Computed values

At the r²SCAN+rVV10 level, Si0.5Ge0.5(100)-(2×1), with one Cl on each dimer atom, after replacing 6.5 Cl per nm² by F (1.23 nm² cell) (remark: a rebuilt layer, which a real surface needn't reach; one random arrangement of the alloy) shows an initial-state mean Bader charge of the surface silicon atoms that go on to bond 2 added F of 0.89 e, an initial average length of the back bonds to germanium and silicon left intact by the modification, for surface silicon that binds 2 of the introduced fluorine atoms of 2.364 Å and a post-modification mean length of intact back-bonds to Ge and Si at surface Si sites with 2 added F of 2.354 Å.

According to r²SCAN+rVV10, a rearranged F-bearing amorphous HfO2 surface at an adsorbed HF coverage of 5.0 nm⁻² (surface area of 1.20 nm² per cell) (remark: a rebuilt layer, which a real surface needn't reach; one patch of a glass that a learned potential made) has an initial-state mean Bader charge of the surface hafnium atoms that go on to bond 1 added F of 2.68 e, a Q_Bader (mean, after modification) of surface Hf bonded to 1 added F of 2.75 e, an average length of intact back bonds to F and O before modification, for surface Hf that bonds to 1 added F of 2.082 Å and an average length of intact back bonds to F and O after modification, for surface Hf bonded to 1 added F of 2.110 Å.

According to r²SCAN+rVV10, initially bare Mo(100), after adsorbing 5.1 S per nm² (0.79 nm² cell) (remark: r2SCAN+rVV10's magnetism here may be an artefact) has an initial-state mean Bader charge of the surface molybdenum atoms that go on to bond 2 added S of -0.10 e, a Q_Bader (mean, after modification) of surface Mo bonded to 2 added S of 0.37 e, an avg. Mo-Mo back bond length, surface before modification, intact bonds, surface Mo with 2 added S of 2.713 Å and an avg. Mo-Mo back bond length, modified surface, intact bonds, surface Mo with 2 added S of 2.844 Å.

At the r²SCAN+rVV10 level, F adsorbed on clean Al(110), coverage 2.2 nm⁻² (surface area of 0.90 nm² per cell) shows an initial-state mean Bader charge of the surface aluminum atoms that go on to bond 1 added F of -0.07 e, a Q_Bader (mean, after modification) of surface Al bonded to 1 added F of 0.98 e, an avg. Al-Al back bond length, surface before modification, intact bonds, surface Al with 1 added F of 2.789 Å and an avg. Al-Al back bond length, modified surface, intact bonds, surface Al with 1 added F of 2.856 Å.

According to r²SCAN+rVV10, initially bare rutile TiO2(110), after adsorbing 0.9 HCl per nm² (1.15 nm² cell) (remark: sensitive to the slab's thickness) has an initial-state mean Bader charge of the surface oxygen atoms that go on to bond 1 added H of -1.04 e, a Q_Bader (mean, after modification) of surface O bonded to 1 added H of -1.24 e, a starting mean length of the surviving O–Ti back bonds at surface O to which 1 added H will be bonded of 1.818 Å and a mean O–Ti back-bond length after modification, intact back bonds of surface O bonded to 1 added H of 2.006 Å.

According to r²SCAN+rVV10, oxygen-modified ML MoS2 (5.7 S/nm² replaced, each by 2 O) (surface area of 1.40 nm² per cell) (remark: a rebuilt layer, which a real surface needn't reach) has an initial-state mean Bader charge of the surface sulfur atoms that go on to bond 4 added O of -0.66 e and a Q_Bader (mean, after modification) of surface S bonded to 4 added O of 3.98 e.

At the r²SCAN+rVV10 level, O adsorbed on clean Cu(111), coverage 27.3 nm⁻² (surface area of 0.66 nm² per cell) (remark: a rebuilt layer, which a real surface needn't reach) shows an initial-state mean Bader charge of the surface copper atoms that go on to bond 1 added O of 0.00 e, a Q_Bader (mean, after modification) of surface Cu bonded to 1 added O of 0.21 e, an avg. Cu-Cu back bond length, surface before modification, intact bonds, surface Cu with 1 added O of 2.516 Å and an avg. Cu-Cu back bond length, modified surface, intact bonds, surface Cu with 1 added O of 2.541 Å.

According to r²SCAN+rVV10, hydroxylated β-Ga2O3(010) (starting terminal/bridging OH = 5.8/5.8 nm⁻²) with Br substituting for OH at a coverage of 2.9 Br nm⁻² (surface area of 1.37 nm² per cell) has an initial-state mean Bader charge of the surface gallium atoms that go on to bond 1 added Br of 2.00 e, a Q_Bader (mean, after modification) of surface Ga bonded to 1 added Br of 1.88 e, a starting mean length of the surviving Ga–O back bonds at surface Ga to which 1 added Br will be bonded of 1.939 Å and a mean Ga–O back-bond length after modification, intact back bonds of surface Ga bonded to 1 added Br of 1.934 Å.

At the r²SCAN+rVV10 level, N adsorbed on clean Ni(100), coverage 8.3 nm⁻² (surface area of 0.96 nm² per cell) (remark: its electronic state is in doubt) shows an initial-state mean Bader charge of the surface nickel atoms that go on to bond 2 added N of -0.01 e, a Q_Bader (mean, after modification) of surface Ni bonded to 2 added N of 0.46 e, an avg. Ni-Ni back bond length, surface before modification, intact bonds, surface Ni with 2 added N of 2.428 Å and an avg. Ni-Ni back bond length, modified surface, intact bonds, surface Ni with 2 added N of 2.487 Å.

According to r²SCAN+rVV10, bare buckled-dimer Si(100), p(2×2) cell, following hydrogen adsorption to 1.7 × 10¹⁴ cm⁻² (surface area of 1.18 nm² per cell) has an initial-state mean Bader charge of the surface silicon atoms that go on to bond 1 added H of -0.02 e, a Q_Bader (mean, after modification) of surface Si bonded to 1 added H of 0.72 e, an avg. Si-Si back bond length, surface before modification, intact bonds, surface Si with 1 added H of 2.352 Å and an avg. Si-Si back bond length, modified surface, intact bonds, surface Si with 1 added H of 2.375 Å.

According to r²SCAN+rVV10, restructured a-SiO2 terminated by free OH after adsorption of 5.5 HCl molecules per nm² (surface area of 1.45 nm² per cell) (remark: a rebuilt layer, which a real surface needn't reach; one patch of a glass that a learned potential made) has a pre-modification mean Bader charge, lifted surface O bonded to 2 added H of -1.67 e and a mean Bader charge after the modification, lifted surface O bonded to 2 H of the added atoms of -1.19 e.

According to r²SCAN+rVV10, TiN(111), with a full layer of O in the places of the next N, after adsorbing 6.5 F per nm² (0.93 nm² cell) (remark: a rebuilt layer, which a real surface needn't reach) has a pre-modification mean Bader charge, lifted surface Ti bonded to 3 added F of 2.09 e, a mean Bader charge after the modification, lifted surface Ti bonded to 3 F of the added atoms of 2.43 e, a mean intact Ti–O back-bond length prior to modification for a raised surface Ti atom that binds 3 added F of 1.957 Å and a Ti–O bond length following modification, averaged over the intact back bonds of raised surface Ti bonded to 3 added F of 2.056 Å.

At the r²SCAN+rVV10 level, the RuAl(110) surface carrying 16.0 adsorbed nitrogen atoms per nm², with no adsorbates beforehand (surface area of 1.00 nm² per cell) (remark: a rebuilt layer, which a real surface needn't reach; r2SCAN+rVV10's magnetism here may be an artefact) shows an initial-state mean Bader charge of the surface ruthenium atoms that go on to bond 2 added N of -1.94 e, a Q_Bader (mean, after modification) of surface Ru bonded to 2 added N of -0.54 e, a starting mean length of the surviving Ru–Al back bonds at surface Ru to which 2 added N will be bonded of 2.574 Å and a mean Ru–Al back-bond length after modification, intact back bonds of surface Ru bonded to 2 added N of 2.646 Å.

At the r²SCAN+rVV10 level, a rearranged form of bare C54-TiSi2(001), after adsorbing 15.3 H per nm² (surface area of 1.57 nm² per cell) (remark: a rebuilt layer, which a real surface needn't reach) shows an initial-state mean Bader charge of the surface silicon atoms that go on to bond 2 added H of -0.59 e, a Q_Bader (mean, after modification) of surface Si bonded to 2 added H of 0.57 e, a mean length of the intact back bonds to Si, Ti before the modification (surface Si bonded to 2 H of the added atoms) of 2.576 Å and a mean length of the intact back bonds to Si, Ti after the modification (surface Si bonded to 2 H of the added atoms) of 2.612 Å.

At the r²SCAN+rVV10 level, the NiAl(110) surface carrying 4.3 adsorbed fluorine atoms per nm², with no adsorbates beforehand (surface area of 0.92 nm² per cell) (remark: a rebuilt layer, which a real surface needn't reach) shows an initial-state mean Bader charge of the surface aluminum atoms that go on to bond 1 added F of 1.51 e, a Q_Bader (mean, after modification) of surface Al bonded to 1 added F of 1.90 e, a starting mean length of the surviving Al–Ni back bonds at surface Al to which 1 added F will be bonded of 2.511 Å and a mean Al–Ni back-bond length after modification, intact back bonds of surface Al bonded to 1 added F of 2.539 Å.

According to r²SCAN+rVV10, H adsorbed on clean Pd(111), coverage 11.4 nm⁻² (surface area of 0.79 nm² per cell) (remark: r2SCAN+rVV10's magnetism here may be an artefact) has an initial-state mean Bader charge of the surface palladium atoms that go on to bond 2 added H of -0.04 e, a Q_Bader (mean, after modification) of surface Pd bonded to 2 added H of 0.05 e, an avg. Pd-Pd back bond length, surface before modification, intact bonds, surface Pd with 2 added H of 2.754 Å and an avg. Pd-Pd back bond length, modified surface, intact bonds, surface Pd with 2 added H of 2.759 Å.

At the r²SCAN+rVV10 level, hydroxylated monoclinic ZrO2(-111), with 4.5 bridging OH per nm², after replacing 1.5 OH per nm² by Br (1.33 nm² cell) shows an initial-state mean Bader charge of the surface zirconium atoms that go on to bond 1 added Br of 2.67 e, a Q_Bader (mean, after modification) of surface Zr bonded to 1 added Br of 2.63 e, a starting mean length of the surviving Zr–O back bonds at surface Zr to which 1 added Br will be bonded of 2.177 Å and a mean Zr–O back-bond length after modification, intact back bonds of surface Zr bonded to 1 added Br of 2.161 Å.

According to r²SCAN+rVV10, initially bare InP(110), after adsorbing 16.3 H per nm² (1.47 nm² cell) (remark: a rebuilt layer, which a real surface needn't reach) has an initial-state mean Bader charge of the surface indium atoms that go on to bond 1 added H of 0.87 e, a Q_Bader (mean, after modification) of surface In bonded to 1 added H of 0.69 e, a starting mean length of the surviving In–P back bonds at surface In to which 1 added H will be bonded of 2.509 Å and a mean In–P back-bond length after modification, intact back bonds of surface In bonded to 1 added H of 2.596 Å.

At the r²SCAN+rVV10 level, N adsorbed on clean Ru(0001), coverage 1.3 nm⁻² (surface area of 0.76 nm² per cell) shows an initial-state mean Bader charge of the surface ruthenium atoms that go on to bond 1 added N of -0.06 e, a Q_Bader (mean, after modification) of surface Ru bonded to 1 added N of 0.25 e, an avg. Ru-Ru back bond length, surface before modification, intact bonds, surface Ru with 1 added N of 2.656 Å and an avg. Ru-Ru back bond length, modified surface, intact bonds, surface Ru with 1 added N of 2.705 Å.

At the r²SCAN+rVV10 level, AlN(10-10), with one F on each top Al and one H on each top N, after adsorbing 4.3 HF per nm² (surface area of 0.93 nm² per cell) (remark: a rebuilt layer, which a real surface needn't reach) shows a pre-modification mean Bader charge, lifted surface Al bonded to 2 added F of 2.53 e, a mean Bader charge after the modification, lifted surface Al bonded to 2 F of the added atoms of 2.61 e, a mean intact Al–N back-bond length prior to modification for a raised surface Al atom that binds 2 added F of 1.893 Å and an Al–N bond length following modification, averaged over the intact back bonds of raised surface Al bonded to 2 added F of 1.995 Å.

According to r²SCAN+rVV10, a previously adsorbate-free noncrystalline InGaZnO4 surface in which 1.7 oxygen atoms per nm² have been exchanged for sulfur (surface area of 1.16 nm² per cell) (remark: one patch of a glass that a learned potential made) has an initial-state mean Bader charge of the surface zinc atoms that go on to bond 1 added S of 1.30 e, a Q_Bader (mean, after modification) of surface Zn bonded to 1 added S of 1.17 e, a starting mean length of the surviving Zn–O back bonds at surface Zn to which 1 added S will be bonded of 1.970 Å and a mean Zn–O back-bond length after modification, intact back bonds of surface Zn bonded to 1 added S of 1.970 Å.

According to r²SCAN+rVV10, GaN(10-10) from a bare start, with 4.1 N per nm² substituted, each by 3 Cl (surface area of 0.99 nm² per cell) (remark: a rebuilt layer, which a real surface needn't reach) has a pre-modification mean Bader charge, lifted surface Ga bonded to 3 added Cl of 1.62 e and a mean Bader charge after the modification, lifted surface Ga bonded to 3 Cl of the added atoms of 1.64 e.

According to r²SCAN+rVV10, initially bare W(110), after adsorbing 3.5 F per nm² (0.85 nm² cell) has an initial-state mean Bader charge of the surface tungsten atoms that go on to bond 1 added F of -0.07 e, a Q_Bader (mean, after modification) of surface W bonded to 1 added F of 0.25 e, an avg. W-W back bond length, surface before modification, intact bonds, surface W with 1 added F of 2.717 Å and an avg. W-W back bond length, modified surface, intact bonds, surface W with 1 added F of 2.740 Å.

At the r²SCAN+rVV10 level, the (111) surface of cubic bixbyite Y2O3, initially clean, following adsorption of 3.1 HF nm⁻² (surface area of 1.94 nm² per cell) shows an initial-state mean Bader charge of the surface oxygen atoms that go on to bond 1 added H of -1.45 e, a Q_Bader (mean, after modification) of surface O bonded to 1 added H of -1.36 e, a starting mean length of the surviving O–Y back bonds at surface O to which 1 added H will be bonded of 2.198 Å and a mean O–Y back-bond length after modification, intact back bonds of surface O bonded to 1 added H of 2.458 Å.

At the r²SCAN+rVV10 level, initially bare α-Al2O3(0001), after adsorbing 15.3 HF per nm² (1.37 nm² cell) (remark: a rebuilt layer, which a real surface needn't reach) shows an initial-state mean Bader charge of the surface aluminum atoms that go on to bond 3 added F of 2.55 e, a Q_Bader (mean, after modification) of surface Al bonded to 3 added F of 2.62 e, a starting mean length of the surviving Al–O back bonds at surface Al to which 3 added F will be bonded of 1.687 Å and a mean Al–O back-bond length after modification, intact back bonds of surface Al bonded to 3 added F of 1.849 Å.

According to r²SCAN+rVV10, the hydroxylated (111) surface of MgO bearing 13.1 bridging OH groups per nm², following replacement of 6.6 of these groups per nm² with chlorine (surface area of 0.92 nm² per cell) has an initial-state mean Bader charge of the surface magnesium atoms that go on to bond 1 added Cl of 1.75 e, a Q_Bader (mean, after modification) of surface Mg bonded to 1 added Cl of 1.74 e, a starting mean length of the surviving Mg–O back bonds at surface Mg to which 1 added Cl will be bonded of 2.067 Å and a mean Mg–O back-bond length after modification, intact back bonds of surface Mg bonded to 1 added Cl of 2.044 Å.

At the r²SCAN+rVV10 level, bromine-modified NiSi(010) (initially bare, 10.6 adsorbed Br/nm², Pnma indexing with b as the smallest lattice constant) (surface area of 1.13 nm² per cell) (remark: a rebuilt layer, which a real surface needn't reach; the starting surface has a lower form) shows a pre-modification mean Bader charge, lifted surface Si bonded to 3 added Br of 0.30 e, a mean Bader charge after the modification, lifted surface Si bonded to 3 Br of the added atoms of 1.90 e, a mean intact Si–Ni back-bond length prior to modification for a raised surface Si atom that binds 3 added Br of 2.333 Å and a Si–Ni bond length following modification, averaged over the intact back bonds of raised surface Si bonded to 3 added Br of 2.181 Å.

According to r²SCAN+rVV10, a reorganized amorphous Si3N4 surface with NH2 and NH terminations after HF adsorption to a coverage of 0.9 nm⁻² (surface area of 1.16 nm² per cell) (remark: a rebuilt layer, which a real surface needn't reach; one patch of a glass that a learned potential made) has an initial-state mean Bader charge of the surface nitrogen atoms that go on to bond 1 added H of -2.40 e, a Q_Bader (mean, after modification) of surface N bonded to 1 added H of -2.05 e, a starting mean length of the surviving N–Si back bonds at surface N to which 1 added H will be bonded of 1.712 Å and a mean N–Si back-bond length after modification, intact back bonds of surface N bonded to 1 added H of 1.693 Å.

At the r²SCAN+rVV10 level, initially bare wurtzite ZnO(10-10), after adsorbing 17.9 H per nm² (1.34 nm² cell) (remark: a rebuilt layer, which a real surface needn't reach) shows a pre-modification mean Bader charge, lifted surface O bonded to 1 added H of -1.27 e, a mean Bader charge after the modification, lifted surface O bonded to 1 H of the added atoms of -1.24 e, a mean intact O–Zn back-bond length prior to modification for a raised surface O atom that binds 1 added H of 1.912 Å and an O–Zn bond length following modification, averaged over the intact back bonds of raised surface O bonded to 1 added H of 1.949 Å.

According to r²SCAN+rVV10, initially bare bixbyite In2O3(111), after replacing 10.1 O per nm² by S (surface area of 1.78 nm² per cell) (remark: a rebuilt layer, which a real surface needn't reach) has an initial-state mean Bader charge of the surface indium atoms that go on to bond 1 added S of 1.94 e, a Q_Bader (mean, after modification) of surface In bonded to 1 added S of 1.84 e, a starting mean length of the surviving In–O back bonds at surface In to which 1 added S will be bonded of 2.197 Å and a mean In–O back-bond length after modification, intact back bonds of surface In bonded to 1 added S of 2.193 Å.